Crystal, Case, Method, Remark, Result
Ir(CH2CHCH2)3 adsorbed on Ir(211) precovered with 7.7 O per nm², 1.82 nm² cell, optB88-vdW//rev-vdW-DF2, the same calculation in rev-vdW-DF2 missed its lab check on clean surfaces; it binds differently on the clean surface, change in adsorption energy from the clean surface (positive if weaker) 2.95 eV
"aminated monoclinic HfO2(001), with 3.8 bridging NH2 and 3.8 bridging OH per nm²", "band of the O-H stretch of hydrogen-bonded OH bonded to two Hf (the lower in wavenumber of 2 such; one mode per cell) at the reacting site after the step N-H* + MoO2Cl2 → N-MoO2Cl* + HCl, 1.1 nm² cell", rev-vdW-DF2, such values missed their lab check in r2SCAN+rVV10; the product may have lower forms, harmonic wavenumber 2665 cm-1
adsorbate-free In₀.₅Ga₀.₅As(110), "etch step *GaBr + HBr(g) → *GaBr-Br + H (on 1 As), where Br is shared with Ga (HBr splitting its H-Br bond; once the site has reacted with 1 HBr), 1.46 nm² surface cell", r2SCAN+rVV10, the alloy is an ordered stand-in; the molecule first splits at other atoms; the saddle covers only a later part of the step; charges from the smooth valence density, Bader charge of the reacting Ga atom at the transition state 0.98 e; Bader charge of the reacting As atom at the transition state -0.28 e; Bader charge of the reacting Br atom at the transition state -0.59 e; Bader charge of the reacting H atom at the transition state -0.19 e
rutile SnO₂, "manganese-on-tin substitution, charge -1, spin 2, about C2h symmetry, nucleus: Mn with 6 O at 1.95 to 2.12 Å, part of the defect and with the most spin", hybrid DFT (HSE06), "transition-metal guests' couplings missed their lab check; the orbital term is left out, and may be large", isotropic ⁵⁵Mn hyperfine coupling a -148 MHz; axial ⁵⁵Mn hyperfine coupling b (A∥ = a + 2b) -31.3 MHz
Ru incorporated on the Si sublattice where Si-terminated CoSi₂(111) meets Ta-terminated WC-type TaN(0001) in a coincidence lattice, "one impurity atom per 0.86 nm², near-coincidence match of 7:12 surface cells, in-plane rotation 10.9°, misfit accommodated by straining TaN -2.2% and -2.2%", DFT (r2SCAN), "this method missed its lab check; an idealized interface, with no sites tried inside the TaN; may depend strongly on the coverage; the conductor would break within itself first", Rice-Wang change in the work of separation per solute atom (negative if embrittling) (solute on the CoSi2 fracture surface) 0.16 eV; change in the work of separation per area (solute on the CoSi2 fracture surface) 0.03 J/m²
reaction Co(EtCp)2* → Co(cyclo[C(CHCH3)CHCHCHCH])(EtCp)* + H* on Si-terminated CoSi2(111) precovered with 4.7 I per nm², surface cell area 1.49 nm², r2SCAN+rVV10//rev-vdW-DF2, "the same calculation in rev-vdW-DF2 missed its lab check on clean surfaces' barriers; includes a transfer of charge that depends on the cell, and is probably overstated", activation barrier from the adsorbed reactant 1.15 eV
first transition state in the aqueous cleavage of the B-N bond of B(NH2)2-NHB(NH2)2 (a cluster model of boron nitride) by F⁻, "3 further explicit waters, etchant at 1 mol/L, associative path; at this point: B-F forms", ωB97M-V/SMD//B3LYP-D4, -, B-N Wiberg bond order (bond to the leaving group) 0.95; intrinsic atomic orbital charge on the central B 0.76 e; intrinsic atomic orbital charge on the leaving N -0.84 e; B-F Wiberg bond order (forming bond) 0.28
reaction Co(tmeda)(C2H5)Cl* → Co(tmeda)Cl* + C2H5* on Co(0001), tmeda: tetramethylethylenediamine, harmonic transition-state theory on rev-vdW-DF2, "this method missed its lab check on barriers; a pose with a barely broken bond is lower; the path may rise further; the barrier may be far too high, as the path may not begin at the reactant's lowest pose; only an estimate, as no saddle converged", "log10 of the backward rate constant in s⁻¹ (300 °C, per site at unit coverages) -4.2"